Computed values

Task: estimate the r²SCAN+rVV10 result for the Ru(11-20)–TiS<sub>3</sub> monolayer interface (remark: the sheet didn't stay whole).
Answer: unrelaxed work of separation 5.09 J/m², spacing 1.68 Å, work function of the contact 4.46 eV and change of vacuum level on adding the sheet 0.413 eV

Q: What does r²SCAN+rVV10 give for monolayer WSi2N4 on Cd(0001)?
A: The unrelaxed work of separation is 0.396 J/m², the spacing is 3.36 Å, the work function of the contact is 3.92 eV and the change of vacuum level on adding the sheet is -0.585 eV.

Task: estimate the r²SCAN+rVV10 result for the Td-WTe<sub>2</sub>–MoSe<sub>2</sub> monolayer interface.
Answer: unrelaxed work of separation 0.274 J/m², spacing 3.49 Å, work function of the contact 4.59 eV and change of vacuum level on adding the sheet 0.0837 eV

Task: estimate the r²SCAN+rVV10 result for the Sb(01-12)–MoSSe monolayer (Se side down) interface.
Answer: unrelaxed work of separation 0.354 J/m², spacing 3.59 Å, work function of the contact 4.30 eV and change of vacuum level on adding the sheet 0.787 eV

Task: estimate the r²SCAN+rVV10 result for monolayer ZrSe3 on Ag(111) (remark: the sheet didn't stay whole).
Answer: unrelaxed work of separation 1.20 J/m², spacing 2.61 Å, work function of the contact 4.50 eV and change of vacuum level on adding the sheet 0.422 eV

Task: estimate the r²SCAN+rVV10 result for monolayer BiOCl on TiS2.
Answer: unrelaxed work of separation 0.220 J/m², spacing 3.23 Å, work function of the contact 5.97 eV and change of vacuum level on adding the sheet -0.0686 eV

Task: estimate the r²SCAN+rVV10 result for monolayer MoSi2N4 on Ag(110).
Answer: unrelaxed work of separation 0.427 J/m², spacing 2.88 Å, work function of the contact 4.20 eV and change of vacuum level on adding the sheet -0.635 eV

Task: estimate the r²SCAN+rVV10 result for the RuAl(110)–SnS monolayer interface.
Answer: unrelaxed work of separation 1.58 J/m², spacing 2.46 Å, work function of the contact 4.80 eV and change of vacuum level on adding the sheet -0.694 eV